OH-terminated amorphous HfO2 (6.7 OH nm⁻²), Si atom (bonded to 4 Cl, and to 2 O of the surface) of intact adsorbed SiCl4, areal coverage of 0.84 per square nanometer by r²SCAN ΔSCF on r²SCAN+rVV10 geometries (remark: its lab check passed, but had no case like this; one small patch, and a learned potential made the glass; at best metastable, as a reacted form is lower) → binding energy E_b of the silicon 2p3/2 level with respect to the vacuum level of the surface without adsorbates (calibrated to one measured line) 107.71 eV
dried a-SiO2 with strained, exposed Si atoms and 1.4 free OH groups per nm², surface Si atom (bonded to 3 O, and to O of the adsorbate; 1.0 Å below the adsorbate-free surface's top heavy atom) beside reacted acetic acid (split into C2H3O2 (on Si) and H (on O)), areal coverage of 0.69 per square nanometer by PBEsol ΔSCF on r²SCAN+rVV10 geometries (remark: its lab check passed, but had no case like this; one small patch, and a learned potential made the glass; the surface is metastable, as it has a lower form; other products may be lower) → binding energy E_b of the silicon 2p3/2 level with respect to the vacuum level of the surface without adsorbates (calibrated to one measured line) 109.32 eV, ΔBE(Si 2p3/2) vs. the substrate peak 0.75 eV
bare Si(100), with buckled dimers (p(2×2)), surface Si atom (bonded to 3 Si, and to C of the adsorbate; 0.4 Å below the adsorbate-free surface's top heavy atom) beside intact adsorbed EtCOOH, coverage 0.85 per nm² by HSE06 ΔSCF on r²SCAN+rVV10 geometries → binding energy E_b of the silicon 2p3/2 level with respect to the vacuum level of the surface without adsorbates (calibrated to one measured line) 104.19 eV, ΔBE(Si 2p3/2) vs. the substrate peak -0.11 eV
(111) surface of iridium with 25% of its fcc hollows occupied by oxygen in a 2×2 superstructure, Si atom (bonded to 3 H and N; one of 3 alike) of intact adsorbed trisilylamine, areal coverage of 0.98 per square nanometer by PBEsol ΔSCF on r²SCAN+rVV10 geometries (remark: its lab check passed, but had no case like this; at best metastable, as a reacted form is lower) → binding energy E_b of the silicon 2p3/2 level with respect to the Fermi energy after calibration to one experimental line 100.49 eV
adsorbate-free CoSi2(111) cut to expose an intact Si-Co-Si sandwich layer, surface Si atom (bonded to 3 Co and Si, and to N of the adsorbate; 0.1 Å above the adsorbate-free surface's top heavy atom; one of 2 alike) beside intact adsorbed ZrCp(NMe2)3, areal coverage of 0.91 per square nanometer by r²SCAN ΔSCF on r²SCAN+rVV10 geometries (remark: its lab check passed, but had no case like this) → binding energy E_b of the silicon 2p3/2 level with respect to the Fermi energy after calibration to one experimental line 99.37 eV, ΔBE(Si 2p3/2) vs. the substrate peak -0.02 eV, initial-state component of the Si 2p3/2 binding energy shift with respect to the substrate line -0.05 eV, final-state component of the Si 2p3/2 CLS (referenced to the substrate line) 0.03 eV
Si0.5Ge0.5(100)-(2×1), with one H on each dimer atom, surface Si atom (bonded to Si and Ge, and to 2 F of the adsorbate; level with the adsorbate-free surface's top heavy atom) beside reacted SF6 (split into F4S (with no bond to the surface) and 2 × F (on Si)), coverage 0.82 per nm² by PBEsol ΔSCF on r²SCAN+rVV10 geometries (remark: its lab check passed, but had no case like this; one random arrangement of the alloy; other products may be lower) → binding energy E_b of the silicon 2p3/2 level with respect to the vacuum level of the surface without adsorbates (calibrated to one measured line) 106.10 eV, ΔBE(Si 2p3/2) vs. the substrate peak 2.02 eV
bare C54-TiSi2(001), surface Si atom (bonded to H, 2 Si and 4 Ti; level with the adsorbate-free surface's top heavy atom) beside adsorbed atomic H, coverage 0.64 per nm² by PBEsol ΔSCF on r²SCAN+rVV10 geometries (remark: its lab check passed, but had no case like this; the thin slab distorts; the surface is metastable, as it has a lower form) → binding energy E_b of the silicon 2p3/2 level with respect to the Fermi energy after calibration to one experimental line 99.63 eV, ΔBE(Si 2p3/2) vs. the substrate peak 0.48 eV
Ru(0001)-p(2×2)-O (θ = 1/4, hcp sites), Si atom (in ClHSi; bonded to H and Cl, and to O and 2 Ru of the surface) of reacted SiH3Cl (split into ClHSi (on O and Ru) and 2 × H (on Ru)), areal coverage of 0.99 per square nanometer by RPBE ΔSCF on r²SCAN+rVV10 geometries (remark: its lab check passed, but had no case like this; other products may be lower) → binding energy E_b of the silicon 2p3/2 level with respect to the Fermi energy after calibration to one experimental line 100.32 eV
clean RuAl(110) slab, Si atom (bonded to 2 H and 2 I) of intact adsorbed SiH2I2, areal coverage of 1.00 per square nanometer by RPBE ΔSCF on r²SCAN+rVV10 geometries (remark: its lab check passed, but had no case like this; at best metastable, as a reacted form is lower) → binding energy E_b of the silicon 2p3/2 level with respect to the Fermi energy after calibration to one experimental line 101.04 eV
bare NiSi(010), in the setting Pnma, whose b is the shortest axis, surface Si atom (bonded to 4 Ni and Si, and to F of the adsorbate; 0.1 Å above the adsorbate-free surface's top heavy atom; one of 2 alike) beside intact adsorbed MoF6, coverage 0.89 per nm² by RPBE ΔSCF on r²SCAN+rVV10 geometries (remark: its lab check passed, but had no case like this; the thin slab distorts; the surface is metastable, as it has a lower form; partly dissociated, with a bond stretched by over 18%; at best metastable, as a reacted form is lower) → binding energy E_b of the silicon 2p3/2 level with respect to the Fermi energy after calibration to one experimental line 100.24 eV, ΔBE(Si 2p3/2) vs. the substrate peak 0.56 eV
NH2- and NH-covered beta-phase Si3N4(0001) (6.0 and 6.0 per nm², respectively), Si atom (in C3H7Cl2Si; bonded to C and 2 Cl, and to N of the surface) of the adsorbed product of the step N-H* + Si(nPr)Cl3 → N-Si(nPr)Cl2* + HCl, areal coverage of 0.67 per square nanometer by r²SCAN ΔSCF on r²SCAN+rVV10 geometries (remark: its lab check passed, but had no case like this; the product may have lower forms) → binding energy E_b of the silicon 2p3/2 level with respect to the vacuum level of the surface without adsorbates (calibrated to one measured line) 106.33 eV, ΔBE(Si 2p3/2) vs. the substrate peak 1.66 eV, initial-state component of the Si 2p3/2 binding energy shift with respect to the substrate line 1.40 eV, final-state component of the Si 2p3/2 CLS (referenced to the substrate line) 0.26 eV
clean Rh(111) surface, Si atom (bonded to 3 Cl and Si; one of 2 alike) of intact adsorbed Si2Cl6, areal coverage of 1.01 per square nanometer by PBEsol ΔSCF on r²SCAN+rVV10 geometries (remark: its lab check passed, but had no case like this; at best metastable, as a reacted form is lower) → binding energy E_b of the silicon 2p3/2 level with respect to the Fermi energy after calibration to one experimental line 102.21 eV
clean Cu(111) surface, Si atom (in Cl5Si2; bonded to 2 Cl and Si, and to 3 Cu of the surface) of reacted Si2Cl6 (split into Cl5Si2 (on Cu) and Cl (on Cu)), areal coverage of 1.14 per square nanometer by r²SCAN ΔSCF on r²SCAN+rVV10 geometries (remark: its lab check passed, but had no case like this; other products may be lower) → binding energy E_b of the silicon 2p3/2 level with respect to the Fermi energy after calibration to one experimental line 100.96 eV